KH4C2PO6 in P21 was studied in r²SCAN, where its ⟨q_Bader⟩(K) equals 0.90 e, its ⟨q_Bader⟩(H) equals 0.39 e, its ⟨q_Bader⟩(C) equals 1.09 e, its ⟨q_Bader⟩(P) equals 3.87 e and its ⟨q_Bader⟩(O) equals -1.42 e.

La3MgCo8 in P3m1 was studied in r²SCAN, where its ⟨q_Bader⟩(La) equals 1.08 e, its ⟨q_Bader⟩(Mg) equals 1.51 e and its ⟨q_Bader⟩(Co) equals -0.59 e.

Within r²SCAN+rVV10, Tl4Y3PaTe8 in R-3m is found to have a ⟨q_Bader⟩(Tl) of 0.49 e, a ⟨q_Bader⟩(Y) of 1.83 e, a ⟨q_Bader⟩(Pa) of 1.79 e and a ⟨q_Bader⟩(Te) of -1.16 e.

triniobium germanide in I-4 was studied in r²SCAN, where its ⟨q_Bader⟩(Nb) equals 0.48 e and its ⟨q_Bader⟩(Ge) equals -1.45 e.

Within r²SCAN+rVV10, K2PdTeSe in Imm2 is found to have a ⟨q_Bader⟩(K) of 0.79 e, a ⟨q_Bader⟩(Pd) of -0.11 e, a ⟨q_Bader⟩(Te) of -0.61 e and a ⟨q_Bader⟩(Se) of -0.85 e.

RbAuPuS3 in Cmcm was studied in r²SCAN+rVV10, where its ⟨q_Bader⟩(Rb) equals 0.83 e, its ⟨q_Bader⟩(Au) equals 0.01 e, its ⟨q_Bader⟩(Pu) equals 1.91 e and its ⟨q_Bader⟩(S) equals -0.92 e.

Fe2P5O15 in Pc was studied in r²SCAN+U, where its ⟨q_Bader⟩(Fe) equals 1.85 e, its ⟨q_Bader⟩(P) equals 3.89 e and its ⟨q_Bader⟩(O) equals -1.54 e.

Ti3TaC4 in Cmmm was studied in r²SCAN, where its ⟨q_Bader⟩(Ti) equals 1.79 e, its ⟨q_Bader⟩(Ta) equals 2.07 e and its ⟨q_Bader⟩(C) equals -1.86 e.